Q: What does r2SCAN+D4 give for C8H6O4S2 (space group P-1)?
A: The density is 1.77 g/cm³ and the energy above competing phases is 170 meV/atom.

Task: estimate the GGA-PBE result for VOF (space group Pmn2_1).
Answer: density 4.27 g/cm³, energy above competing phases -11 meV/atom, cohesive energy 5.77 eV/atom and states at Fermi level 0.35 per eV per atom
Experimentally, VOF (rutile, P42/mnm) has a density of 4.41 g/cm³ (X-ray density, X-ray cell).

Task: estimate the r2SCAN+U result for NaGeVO4 (space group Pnma).
Answer: density 3.98 g/cm³ and energy above competing phases 49 meV/atom

Task: estimate the r²SCAN result for RbTi3PbBi4 (space group P6/mmm).
Answer: density 7.57 g/cm³, cohesive energy 3.30 eV/atom and states at Fermi level 0.59 per eV per atom